[DFT (r2SCAN)] hexagonal Fe(11-20) (#191), 3.8 Å thick film: surface formation energy = 2.24 J m-2; vs experiment: Fe (phase not stated): mean surface energy = 2 J/m² (solid, at elevated temperature)
[HISS] NbRuNiAl (F-43m), (110) surface, 6.4 Å film (remark: doubtful: it includes the strain energy of another functional's geometry): surface formation energy = 2.13 J m-2